DFT results

hexafluoroacetylacetone (enol) adsorbed on bare α-Al2O3(0001) (coverage 0.73 per nm², reacted: split into C5HO2F6 (on Al) and H (on O), 1 O-H bond opened) was studied in ωB97M-V//r2SCAN+rVV10 (remark: not checked against measurements; other products may be lower), where its reactive adsorption energy from the gas (negative if exothermic) equals -3.01 eV.
Within r2SCAN, a Ga atom (bonded to 4 O; 3.56 Å from the defect) at an O vacancy holding one H (charge -1; as H on metal; the missing O was bonded to 2 In, 1 Ga and 1 Zn; nearest metals In at 1.9 Å, Ga at 1.9 Å, Zn at 2.0 Å, In at 2.7 Å and Ga at 3.6 Å) in melt-quenched amorphous InGaZnO4 (quench rate 270 K/ps) (remark: such values missed their lab check; a learned potential made the glass; it may ionize in a larger cell; metals trap two of the electrons, and in HSE06 such forms are almost never as stable as charge +1) is found to have a quadrupole coupling C_Q of ⁷¹Ga of 9.8 MHz and a field-gradient asymmetry η of 0.21.
Within PBEsol (partly with r2SCAN force constants) + T-matrix and Boltzmann transport, Mo substituting for Al in w-AlN (q = +3, defect density 1×10²⁰ cm⁻³, without phonon-carrier scattering) (remark: the same calculation in r2SCAN missed its lab check on dopants that give free carriers; the defect's scattering is probably a little low; from a small supercell, whose images affect the defect strongly) is found to have a mean phonon-defect scattering rate from the force-constant change alone (2 THz) of 0.59 ns⁻¹, a mean phonon-defect scattering rate from the force-constant change alone (3 THz) of 2.9 ns⁻¹, a mean phonon-defect scattering rate from the force-constant change alone (4 THz) of 8.7 ns⁻¹, a mean phonon-defect scattering rate from the force-constant change alone (6 THz) of 46 ns⁻¹, a mean phonon-defect scattering rate from the force-constant change alone (8 THz) of 110 ns⁻¹ and a mean phonon-defect scattering rate from the force-constant change alone (12 THz) of 170 ns⁻¹.
the reaction HCOOH* → HCO* + OH* on Ru(10-15) precovered with 0.6 cymene per nm² (1.69 nm² cell, cymene: p-cymene) was studied in harmonic transition-state theory on r2SCAN+rVV10//rev-vdW-DF2 (remark: the same calculation in rev-vdW-DF2 missed its lab check on clean surfaces' barriers; an adsorbed state may be short-lived; the search may have missed a lower arrangement of the layer), where its log10 of the forward rate constant in s⁻¹ (200 °C) equals 7.4, its log10 of the forward rate constant in s⁻¹ (300 °C) equals 8.5 and its log10 of the forward rate constant in s⁻¹ (400 °C) equals 9.2.
Within r2SCAN+rVV10, the reaction Br(g) → Br(surface) on initially bare Mo(110), after adsorbing 3.6 Br per nm² (0.84 nm² cell) (remark: this method missed its lab check) is found to have a mean reaction energy (from zero up to this coverage) of -4.26 eV.
A Ga atom (bonded to 5 O; 2.33 Å from the defect) at an O vacancy holding one H (charge +1; as H on metal; the missing O was bonded to 3 Ga; nearest metals Ga at 1.9 Å, Ga at 2.2 Å, Ga at 2.3 Å, Ga at 3.3 Å and Ga at 3.7 Å) in Ga2O3 in the amorphous state was studied in HSE06 on r2SCAN geometries (remark: such values missed their lab check; a learned potential made the glass; the sign means little, as η is near 1), where its quadrupole coupling C_Q of ⁷¹Ga equals 26.7 MHz.
An ordered monolayer of the phosphonic acid C10H6F17O3P (R-PO(OH)2 → RPO3H* + ½ H2, R = 1H,1H,2H,2H-perfluorodecyl) on (111) face of bare silver (molecular coverage 3.47 nm⁻², 1 per periodic cell) was studied in rev-vdW-DF2 (remark: this kind of calculation missed its lab check), where its monolayer thickness (from the uncoated surface's top atom to the molecules', not counting H) equals 15.3 Å.
An interstitial F atom in diamond (C) (q = +1, defect density 1×10²⁰ cm⁻³, without phonon-carrier scattering) was studied in r2SCAN + T-matrix and Boltzmann transport (remark: this method missed its lab check on dopants that give free carriers; rough, as an atom is too loosely held to be harmonic), where its lattice thermal conductivity at 200 K equals 1660 W/(m K), its lattice thermal conductivity at 400 K equals 690 W/(m K) and its lattice thermal conductivity at 600 K equals 534 W/(m K).
the reaction Ru(EtCp)2* + H* → Ru(EtCp)* + EtCpH* on Ru/Si-terminated CsCl-type RuSi(110) (EtCpH: 1-ethylcyclopentadiene) was studied in optB88-vdW//rev-vdW-DF2 (remark: this method puts whole depositions too far uphill), where its reaction energy (each species adsorbed separately) equals -0.94 eV.
electron-impact ion-pair formation from gas-phase C2H5Cl giving C2H5⁺ and Cl⁻ (parent molecule: chloroethane) was studied in B2GP-PLYP-D3(BJ)//ωB97X-D3(BJ) (remark: not checked against measurements), where its thermochemical threshold energy at 0 K equals 8.06 eV.
Within PBE0-D3(BJ)/SMD//B3LYP-D4, the Si–O bond-breaking reaction in aqueous HF2⁻ etching of strained SiO2, modeled at Si(OH)2-O in the ring cluster Si(OH)2O(SiH2O)2 (1 M etchant, 3 more waters treated explicitly, associative channel) (remark: this method missed its lab check) is found to have a Gibbs energy of the reactant complex relative to the separated reactants (25 °C) of 10.7 kJ/mol, a Gibbs energy of the first transition state relative to the separated reactants (Si-F forms, 25 °C) of 47.4 kJ/mol, a Gibbs energy of the intermediate relative to the separated reactants (adduct, 25 °C) of 30.6 kJ/mol, a Gibbs energy of the second transition state relative to the separated reactants (Si-O breaks and H transfer, 25 °C) of 40.2 kJ/mol and a Gibbs energy of the product complex relative to the separated reactants (25 °C) of -8.5 kJ/mol.
Within r2SCAN, Mo substituting for Al at the Σ5 (210)[001] symmetric tilt grain boundary in L12 Al3Sc (one solute atom per 1.12 nm²) (remark: not checked against measurements) is found to have a segregation energy from a substitutional site in bulk Al3Sc (negative if bound) (most stable site) of -0.85 eV.
Within ωB97X-D3(BJ), the gas-phase reaction Si(CH3)3(NHSi(CH3)3) + cyclo[NHSiH2NHSiH2] → Si(CH3)3(NHSiH2NHSiH2NHSi(CH3)3) (second reactant: a molecular model of a silazane ring of two Si; surface modeled: silicon nitride) is found to have a Si-N distance (reacting bond in the first reactant) of 1.73 Å, a Si-N Mayer bond order (reacting bond in the first reactant) of 1.08 and a Hirshfeld charge on the Si at the reaction site in the first reactant of 0.42 e.
a free-standing (10-10) film of 6 cation layers cut from wurtzite (P63mc) GaN (2×1 cell, with 2 HF taken up on each face per 33 Å² cell) was studied in r2SCAN on r2SCAN+rVV10 geometries (remark: not checked against measurements), where its surface energy (mean of both faces, relative to the crystal and free HF at 0 K) equals -0.8 J/m2, its energy relative to the bulk wurtzite (P63mc) phase and free HF at 0 K equals -136.7 meV per cation and its energy change from the bare film (per HF taken up, negative if favorable) equals -2.754 eV.
Within HSE06 (partly with r2SCAN force constants) + T-matrix and Boltzmann transport, the arsenic monovacancy (V_As) in zinc blende InAs (q = +3, without phonon-carrier scattering) (remark: the same calculation in r2SCAN missed its lab check on dopants that give free carriers; the defect's scattering is probably a little low; a lower structure may have been missed; this charge state may not be the stable one) is found to have a threshold defect concentration (lowering the lattice thermal conductivity at 300 K by 10%) of 2e+18 cm⁻³ and a threshold defect concentration (lowering the lattice thermal conductivity at 300 K by 50%) of 3.3e+19 cm⁻³.
An O atom (bonded to 1 In and 3 Ga; 3.73 Å from the defect) at interstitial H (charge -1; as a hydroxyl; nearest metals Ga at 2.4 Å, Ga at 2.5 Å, Ga at 2.5 Å, Ga at 2.8 Å and In at 2.9 Å) in In-Ga-O in the amorphous phase (In:Ga at. ratio 1:1) was studied in HSE06 on r2SCAN geometries (remark: such values missed their lab check; a learned potential made the glass; it may ionize in a larger cell; metals trap two of the electrons, and in HSE06 such forms are almost never as stable as charge +1; includes a lasting rearrangement of the glass; the sign means little, as η is near 1), where its quadrupole coupling C_Q of ¹⁷O equals 2.82 MHz.
Within LAK on r2SCAN geometries, GaN (space group P6_3mc) doped with 9.2×10²⁰ cm⁻³ of Ge replacing 2.08% of the N atoms (regularly spaced neutral dopants, constrained to the pristine r2SCAN cell, no SO coupling) (remark: not checked against measurements) is found to have a magnetic moment per dopant of 1 μB, a magnetic moment on Ge of 0.28 μB and a magnetic moment on Ge's neighbors of 0.15 μB.
An interstitial Ti atom in YAG (Y3Al5O12) was studied in r2SCAN with HSE06 band edges (remark: a lower state may be missing; an unsure finite-size correction), where its zero phonon line (electron capture at charge +4) equals 3.34 eV, its relaxation energy (electron capture at charge +4) equals 1.45 eV, its mean phonon energy (electron capture at charge +4) equals 61 meV, its classical barrier to nonradiative capture (electron capture at charge +4) equals 0.61 eV and its emission width at 300 K (electron capture at charge +4) equals 0.77 eV.
Within RPBE//rev-vdW-DF2, the reaction AlH3* + CuCl* → AlH3Cl* + Cu* on Cu(111) (remark: a lower path, on which other bonds change too, may exist; further bonds break past the saddle) is found to have an activation barrier from the separately adsorbed reactants of 0.32 eV.
Within scalar-relativistic r2SCAN, an isolated pair of neutral B and Zn atoms (lowest electronic state found, relative to the separate atoms) (remark: not checked against measurements) is found to have an interaction energy (0.8 Å apart) of 61.38 eV, an interaction energy (0.9 Å apart) of 38.67 eV, an interaction energy (1 Å apart) of 24.97 eV, an interaction energy (1.1 Å apart) of 16.16 eV, an interaction energy (1.2 Å apart) of 10.30 eV and an interaction energy (1.3 Å apart) of 6.373 eV.
Cl substituting for Si at the coincidence interface of Si-terminated NiSi2(111) with Ti-terminated TiN(111) (substituting on the most open Si site, one solute atom per 0.88 nm², matched at 7:12 surface cells, rotated by 10.9°, TiN strained by -2.8% and -2.8%) was studied in r2SCAN (remark: not checked against measurements; an idealized interface, with no sites tried inside the TiN), where its segregation energy from a substitutional site in bulk NiSi2 (negative if bound) equals -1.50 eV.
an MFM capacitor at 0 V (ferroelectric: tetragonal P4mm BaTiO3 (001), both electrodes: Pt (001)) (13 cation planes thick, ending in TiO2, fcc Pt strained to fit the film, abrupt single-domain model) was studied in LDA on r2SCAN+rVV10 geometries (remark: not checked against measurements; carriers spilled into the film in r2SCAN+rVV10, so barriers and fields reflect a pinned band edge, not the interface), where its out-of-plane electric field in the film (negative if it opposes the polarization) equals -1.9 MV/cm.
Within PBEsol, LiAg2Al (#225) (r²SCAN geometry) is found to have a product ρλ of resistivity and mean free path (constant mean free path) of 8.76 ×10⁻¹⁶ Ω m².
the gas-phase dissociative ionization e⁻ + SiH2(SMe) → SiH2 + SMe⁺ + 2 e⁻ was studied in PBE0-D3(BJ)//ωB97X-D3(BJ) (remark: not checked against measurements), where its thermochemical threshold energy at 0 K equals 12.03 eV.
TiNBr adsorbed on N/Ti-terminated TiN(100) was studied in RPBE//rev-vdW-DF2 (remark: the same calculation in rev-vdW-DF2 missed its lab check), where its formation energy (against Ti(s), HBr(g), NH3(g) and H2(g)) equals -1.08 eV.
Within HSE06-D3(BJ)//r2SCAN+rVV10, the ligand transfer F* + Al(CH3)3 → CH3* + AlF(CH3)2, which hands CH3 to a top Sn atom (originally bonded to 6 F) on (001) surface of SnF4 (lateral cell area of 1.65 nm²) (remark: r2SCAN+rVV10 missed its lab check on barriers; a higher saddle may lie on the way; a lower path may exist; its electronic state is in doubt) is found to have an activation barrier (from the adsorbed state) of 0.27 eV.
Within TASK, missing O atom with N added, near the boundary of amorphous SiO2 on amorphous InGaZnO4 (a-InGaZnO4 side of interface 2, d = 0.7 Å) (remark: one site in one model; the glass itself may hold the carrier; the same calculation in HSE06 missed its lab check) is found to have a transition level above valence band of amorphous InGaZnO4 (+2/+1) of 0.13 eV and a transition level above valence band of amorphous InGaZnO4 (+1/-1) of 0.77 eV.
Within ωB97M-V//ωB97X-D3(BJ), gaseous AlMe(NEtMe) (name: (ethylmethylamido)(methyl)aluminium) (remark: not checked against measurements) is found to have a vertical ionization energy of 6.95 eV, an adiabatic ionization energy of 5.72 eV, a vertical electron affinity of 0.72 eV, an adiabatic electron affinity of 1.09 eV and an anion vertical detachment energy of 1.32 eV.
Within PBE0-D3(BJ)/SMD//B3LYP-D4, the aqueous cleavage of the Ti-N bond of Ti(NH2)3-NHTi(NH2)3 (a cluster model of a nitrogen-rich nitride of Ti) by H3PO4 (3 additional explicit H₂O, etchant at 1 mol L⁻¹, path starting with binding of the new group at the metal center) (remark: this method missed its lab check; includes the metal's uptake of water; the metal may hold too few waters; forms with a further bridge, which can be much lower, were left out) is found to have a Gibbs energy of the reactant complex relative to the separated reactants (25 °C) of -377.6 kJ/mol, a Gibbs energy of the intermediate relative to the separated reactants (with the bond whole and a new group other than water on the metal, 25 °C) of -439.4 kJ/mol and a Gibbs energy of the product complex relative to the separated reactants (25 °C) of -527.2 kJ/mol.
a freestanding (001)-oriented nonpolar Pbcn ZrO2 thin film with a thickness of 6 cation layers (indexing cell 5.0 Å × 5.6 Å × 5.2 Å, H2O uptake of 1 per 28 Å² per side) was studied in r2SCAN+rVV10 (remark: not checked against measurements; the Pbcn crystal isn't quite a minimum; it may have no barrier to the lower form; only metastable), where its energy relative to the bulk monoclinic (P21/c) phase and free H2O at 0 K equals 404.0 meV per cation and its energy above the lowest structure found for this film equals 62 meV per cation.
gaseous Ir(PH3)⁻ (triplet, anion of: (phosphine)iridium) was studied in ωB97X-D3(BJ) (remark: a ground state's spin is unsure), where its zero-point energy equals 0.715 eV, its lowest harmonic wavenumber equals 438 cm-1 and its highest harmonic wavenumber equals 2311 cm-1.
Within HSE06 on r2SCAN geometries, a Zn atom (neighbours O at 1.86, 1.90, 1.92 and 2.28 Å; nearest metal Zn at 2.89 Å; 2.9 Å from the defect) at interstitial H (charge 0; as H on metal; nearest metals Zn at 1.8 Å, Ga at 2.8 Å, Zn at 2.9 Å, Zn at 3.0 Å and Zn at 3.2 Å) in In-Ga-Zn oxide (amorphous, 1:3:6 metal atomic ratio) (remark: a learned potential made the glass; the structure isn't a minimum in HSE06; this form is never the stable one in HSE06) is found to have a net s spin on the atom (in its PAW sphere) of -0.001 electrons, a net p spin on the atom (in its PAW sphere) of -0.001 electrons and a net d spin on the atom (in its PAW sphere) of 0.000 electrons.